First-principles data

AlNTi2 (space group P6_3/mmc), substitutional Ga on the Ti site by optB86b-vdW on r2SCAN geometries (remark: not checked against measurements) → defect formation energy of dissolved Ga, chemical potentials fixed by bulk Ga and bulk Ti 3.13 eV
H-terminated Ge(111) (one H per surface Ge atom), etch step (*Ge)SiH2F + HF(g) + H2O(g) → *GeH + H2O(g) + SiH2F2(g) (HF breaking the last Si-Ge back bond, with H2O as the proton's relay), 1.25 nm² surface cell by r2SCAN+rVV10 (remark: this method missed its lab check on barriers) → activation energy from the adsorbed state 0.70 eV, E(TS) − E(separated reactants) -0.12 eV, backward barrier from the surface-bound products 1.47 eV
4H-CSi, F–S defect pair (F_i–S_C), 4H polytype, charge 0, spin 1/2, on the hexagonal site of C, about Cs symmetry, nucleus: Si with 4 C at 1.88 to 1.89 Å, 2.73 Å from the atom with the most spin by PBEsol on HSE06 geometries (remark: probably depends on the cell's size; a mean over unlike nuclei or directions) → spin-up minus spin-down electron count in the atom's Voronoi cell 0.042 electrons
amorphous In-Zn oxide (In:Zn = 5:1), O atom (bonded to 3 In; 3.39 Å from the defect) at interstitial H (charge -1; as a hydroxyl; nearest metals Zn at 2.5 Å, In at 2.6 Å, In at 2.6 Å, In at 2.7 Å and In at 3.1 Å) by r²SCAN (remark: such values missed their lab check; a learned potential made the glass; it may ionize in a larger cell; metals trap two of the electrons, and in HSE06 such forms are almost never as stable as charge +1; includes a lasting rearrangement of the glass) → ¹⁷O quadrupole coupling C_Q (eQV_zz/h) 4.39 MHz, quadrupole asymmetry parameter η 0.22
hydroxylated m-HfO2(-111) with terminal and bridging OH coverages of 2.3 and 2.3 nm⁻², surface Hf atom (bonded to 7 O; 1.5 Å below the adsorbate-free surface's top heavy atom) beside intact adsorbed Ti(OMe)4, adsorbed at an areal density of 0.76/nm² by HSE06 ΔSCF on r2SCAN+rVV10 geometries (remark: its lab check passed, but had no case like this; its calibration, in a metal, may not carry over; a bond of the surface opens; less sure for a transition metal in a compound) → BE(Hf 4f7/2) relative to E_vac of the surface prior to adsorption (single-line experimental calibration) 21.17 eV
yttrium-doped Hf0.5Zr0.5O2 in the polar Pca2_1 phase, Y on 12.5% of cation sites with compensating V_O on 3.12% of O sites, coherent with the (001) plane of the polar phase at +2% biaxial strain, in its own most stable orientation, one SQS supercell (Hf14Zr14Y4O62) by HSE06 on r2SCAN+rVV10 geometries (remark: not checked against measurements) → calculated energy band gap (counting any defect levels) 5.30 eV
initially adsorbate-free Mo(100) slab with F added at an areal density of 20.2 nm⁻², recoil ejection of F from the surface, F recoil perpendicular to and away from the surface, outermost site, 1 F–Mo surface bond, cell area 0.79 nm², 0 K by r2SCAN molecular dynamics (remark: this method missed its lab check on differences between elements' cohesive energies; not converged with the k-mesh) → recoil energy threshold 5.81 eV, recoil threshold in units of the frozen-atom removal energy 1.05
Al3Pd2 (space group P-3m1), O at a vacancy of Pd near Pd on Al's site, replacing one 1a Al atom by GGA-PBEsol (remark: not checked against measurements; probably only metastable against splitting into two defects) → E_f − E_f(O_i–V_Al), with V_Al on the 1a site -0.47 eV
amorphous InGaO_x (In/Ga = 1/1), O atom (bonded to 1 In and 2 Ga; 2.91 Å from the defect) at an O vacancy holding two H (charge +2; as one H on metal and a hydroxyl; the missing O was bonded to 3 Ga; nearest metals Ga at 1.9 Å, Ga at 2.0 Å, Ga at 2.4 Å, In at 3.3 Å and Ga at 3.3 Å) by LAK on r2SCAN geometries (remark: such values missed their lab check; a learned potential made the glass) → ¹⁷O quadrupole coupling C_Q (eQV_zz/h) 5.47 MHz
amorphous In-Ga oxide (In:Ga = 1:2), O atom (neighbours Ga at 1.90 Å (which has 4 O), In at 2.08 Å (7 O), In at 2.25 Å (6 O), In at 2.28 Å (6 O)), defect-free, quenched sample 7, 1 eV broadening, energy scale calibrated to ZnO's measured peak by r2SCAN with half a core hole (remark: such values missed their lab check; a learned potential made the glass) → onset energy of the oxygen K-edge NEXAFS spectrum at the 0.25 Mb level 532.66 eV, O K-edge absorption centroid position in the 528–548 eV window 538.62 eV, position of the 1st of 2 absorption peaks at the O K edge 534.1 eV, E_peak (O K-edge XAS, 2nd of 2 peaks) 537.2 eV
rutile F2Mg (space group P4_2/mnm), substitutional vanadium on the Mg site by DD-RSH-CAM (remark: this method missed its lab check on levels) → ZPL for capture of a valence-band hole (initial charge state 0) 8.04 eV, reorganization energy for hole capture by the q = 0 defect 1.93 eV, mean energy of the phonons coupled to hole capture by a centre of charge 0 63 meV, lower bound on the Huang–Rhys factor S for hole capture in charge state 0 30.4, crossing-point barrier for nonradiative multiphonon hole capture by the center in charge state 0 4.84 eV, vertical emission energy for radiative hole capture by the 0 state 6.11 eV
surface fragment Al(Me-amd)Cl2 on the Al/Ir-terminated (110) face of IrAl, Me-amd: N,N'-dimethylacetamidinate by optB88-vdW//rev-vdW-DF2 (remark: the same calculation in rev-vdW-DF2 missed its lab check on binding energies) → harmonic Gibbs free energy of adsorption at 10 Pa and 300 °C -0.14 eV, harmonic Gibbs free energy of adsorption at 10 Pa and 400 °C 0.19 eV
a 6-atom Pd cluster on β-Si3N4(10-10) with 4.5 NH2 and 4.5 NH per nm², lowest form found, unreacted with the surface by r2SCAN+rVV10 (remark: this method missed its lab check; an atom lies within the surface; this method wrongly makes the bulk metal magnetic) → E_form per atom (vs. bulk metal) 1.60 eV
wurtzite GaN (space group P63mc), Li on Ga's site next to interstitial F, charge -1, atom: N with 1 F at 1.49 Å and 3 Ga at 1.95 to 1.99 Å, 1.5 Å from the defect by HSE06 ΔSCF on r2SCAN geometries (remark: such values missed their lab check) → N 1s core-level binding energy shift from the defect-free crystal 2.00 eV
one-layer AlGaS2Se sheet isostructural with α-In2Se3, atomic layers S-Al-Se-Ga-S counted from the bottom, reversed form, fourfold metal above, in the cell of the polar form with fourfold metal below by r2SCAN+rVV10 (remark: not checked against measurements) → valence band edge position EV relative to E_vac above the slab (at 0.12 of the path from Γ to M) -5.184 eV, E_CBM(Γ) − E_vac (top side) -3.489 eV
an antiparallel bilayer of CdI2-type PbBr2 with its upper layer shifted 1/6 of the cell's long diagonal from AbC CbA stacking, sites lettered from the bottom, anions in capitals, AbC AcB is at 1/3 by r2SCAN+rVV10 (remark: not checked against measurements) → ΔE vs. AbC AcB stacking 55.08 meV per unit cell, van der Waals gap (distance between facing atomic planes) 3.538 Å, potential step ΔV (upper minus lower vacuum) -4.9 mV
bare AlN(10-10) surface, Si atom (bonded to H and 3 Cl, and to N of the surface) of intact adsorbed SiHCl3, adsorbed at an areal density of 1.08/nm² by PBEsol ΔSCF on r2SCAN+rVV10 geometries (remark: not checked against measurements; partly dissociated, with a bond stretched by over 18%; at best metastable, as a reacted form is lower) → shift in silicon 2p3/2 binding energy from that of silicon bonded to H and 3 Cl in SiHCl3 vapour -1.60 eV
initially bare α-MoO3(010), after replacing 0.8 O per nm² by S, 1.29 nm² cell by r2SCAN+rVV10 (remark: from a provisional projection; the slab may be too thin) → baseline mean ICOHP per surviving Mo–O back bond, prior to modification, surface Mo that goes on to bond 1 added S -5.58 eV, bond-averaged ICOHP for intact back bonds from surface Mo with 1 added S to neighboring O, after modification -5.64 eV
reaction Ti(CH3CH(CH3)O)* → Ti* + CH3CH(CH3)O* on Si/Ti-terminated C54-TiSi2(131) (axes a < b < c) by optB88-vdW//rev-vdW-DF2 (remark: this method puts whole depositions too far uphill) → reaction energy for separately adsorbed reactants and products 0.58 eV
the aqueous conversion of [VO(C2H4NO2)(H2O)3]⁺ (distorted octahedral, doublet, ligand bound by 1 amine N and 1 carboxyl O) to [VO(C2H5NO2)(OH)(H2O)3]⁺ (octahedral, doublet, ligand bound by 1 carboxyl O, protonated at amine N), balanced by liquid water; ligand, in any protonation state: glycinate by ωB97M-V/SMD//B3LYP-D4 with no outer waters (remark: not checked against measurements) → change in standard Gibbs free energy at 25 °C 23.4 kJ/mol
OH-terminated amorphous InGaZnO4 (6.9 OH nm⁻²), band of the O-H stretch of OH bonded to Ga (one mode per cell) at the reacting site before the step O-SiH3* + H2O → O-SiH2(OH)* + H2 (earlier: SiH3(NiPr2) binds at O-H and loses NiPr2 as HNiPr2), cell area 1.2 nm² by GGA-PBEsol (remark: one small patch, and a learned potential made the glass) → avg. bond length (stretching bonds) 0.972 Å
amorphous GaZnO_x (Ga/Zn = 5/1), Ga atom (neighbours O at 1.82, 1.84 and 1.95 Å; H at 1.55 Å; nearest metal Ga at 3.12 Å; 1.55 Å from the defect) at an O vacancy holding one H (charge +1; as H on metal; the missing O was bonded to 3 Ga; nearest metals Ga at 1.8 Å, Ga at 2.1 Å, Ga at 2.9 Å, Ga at 3.1 Å and Ga at 3.7 Å) by r²SCAN (remark: not checked against measurements; a learned potential made the glass; includes a lasting rearrangement of the glass; without the cell's charged background, about 0.2 eV higher per unit of positive charge; with the core hole its sign may differ) → initial-state contribution to the Ga 1s binding energy shift from the average over Ga atoms in the defect-free film -0.14 eV, initial-state Ga 1s core-level shift (CLS) from the same atom's binding energy in the pristine structure -0.19 eV
hydroxylated α-Al2O3(1-102) substrate with 4.1 × 10¹⁴ terminal and 4.1 × 10¹⁴ bridging OH groups per cm², F atom (bonded to Al of the surface; accepting 2 H bonds from O) of reacted HF (split into F (on Al) and H (on O)), adsorbed at an areal density of 0.82/nm² by PBEsol ΔSCF on r2SCAN+rVV10 geometries (remark: not checked against measurements; other products may be lower) → F 1s core-level shift (CLS) from the line of F bound to H in gas-phase HF -4.44 eV
a-In–Ga–Zn–O with cation ratio In:Ga:Zn = 3:1:1, O atom (bonded to 3 In; 3.25 Å from the defect) at an O vacancy (charge 0; the missing O was bonded to 3 In and 1 Zn; nearest metals In at 1.8 Å, In at 2.1 Å, Zn at 2.4 Å, In at 2.4 Å and Ga at 2.9 Å) by r²SCAN (remark: not checked against measurements; a learned potential made the glass; with the core hole its sign may differ) → initial-state contribution to the O 1s binding energy shift from the average over O atoms in the defect-free film 0.21 eV, initial-state O 1s core-level shift (CLS) from the same atom's binding energy in the pristine structure 0.44 eV
C₃≡Si• defect near the nitrided SiO2/4H-SiC interface on the (0001) and (000-1) faces, 0.7 Å into the 4H-SiC from interface 1, the Si face, (0001), of 4H-SiC against nitrided SiO2, total charge 0, reaction: Si• + NH3 → Si-NH2 + H by r²SCAN (remark: one path at one site in one model; the bonds that change differ from those named; only H's modes are counted; not checked against measurements) → zero-point energy correction to the forward activation energy, with hydrogen -0.226 eV, ΔE_ZPE‡ (forward, D) -0.160 eV, ΔZPE of the reverse barrier with hydrogen 0.027 eV, ZPE correction to the reverse activation energy (D) 0.019 eV, ΔZPE of reaction for H -0.254 eV, change in reaction energy due to zero-point energy, deuterated -0.180 eV
transition state of the gas-phase silylation Ir(Me-amd)(CO)2 + Si2H6 → Ir(SiH3)(CO)2 + SiH3N(C(CH3)(NCH3))(CH3), singlet path, step 1 of 2; Me-amd: N,N'-dimethylacetamidinate by ωB97X-D3(BJ) → imag. freq. (abs. value) 207 1/cm, net Hirshfeld charge on the first reactant moiety 0.15 e
α-quartz SiO2 (space group P3221), C on O's site next to a vacancy of O, net spin 1 μB at charge +1 and 2 μB at charge 0 by HSE (remark: the spin is unsure; a lower electronic state was found; such energies were too low in their lab check) → vertical emission energy for radiative capture of an electron by the defect in charge state +1 1.25 eV, vertical optical ionization energy, electron to the conduction band, initial charge state 0 6.31 eV, classical (Franck-Condon) emission energy for radiative hole capture at charge 0 1.51 eV, E_abs for hole photoemission to the valence band from q = +1 (vertical) 6.57 eV
polar Pca2₁ phase of ZrO2 with 6.25 cat.% Mg and 6.25 cat.% Mo, 0 GPa, Zr28Mg2Mo2O64 quasirandom supercell, single configuration, single domain, 1-axis on the long axis, 3-axis on the polarization vector as defined from cubic fluorite by r2SCAN+rVV10 (remark: not checked against measurements) → elastic constant C44 80 GPa, elastic constant C55 75 GPa, elastic constant C66 109 GPa
monoclinic ZrO2 (space group P21/c), Ge on Zr's site next to Nb on Zr's site, charge -2, spin 1/2, about C1 symmetry, nucleus: O with 1 Ge at 1.98 Å, 1 Nb at 2.00 Å and 1 Zr at 2.05 Å, 2.0 Å from the atom with the most spin by DD-PBE0 on HSE06 geometries → isotropic ¹⁷O hyperfine constant A_iso 2.70 MHz, ¹⁷O anisotropic hfi parameter (A∥ − a)/2 -1.26 MHz, ¹⁷O quadrupole coupling constant 1.39 MHz, spin-up minus spin-down electron count in the atom's Voronoi cell 0.007 electrons
the reaction Ru(Me-amd)(CO)2* → Ru(CO)2* + Me-amd* on Al/Ru-terminated RuAl(110), Me-amd: N,N'-dimethylacetamidinate by rev-vdW-DF2 (remark: this method missed its lab check; only an estimate, as no saddle converged) → activation barrier relative to the adsorbed reactant 0.79 eV
boundary diffusion of S in hcp Ru along the (10-12)[1-210] symmetric tilt boundary by GGA-PBEsol (remark: the same calculation in r2SCAN missed its lab check) → energy of substitutional S relative to the lowest-energy S configuration there 0.00 eV, relative energy of the substitutional S–vacancy pair on Ru sites, referenced to the most stable S state there 0.92 eV, interstitial or interstitialcy S defect energy, with the most stable S state there as zero 0.80 eV
monoclinic P21/c Hf0.75Zr0.25O2 doped with 3.12% Ge on the cation sites, fully relaxed, single Hf23Zr8GeO64 SQS by LDA (remark: not checked against measurements) → mean optical dielectric constant 5.06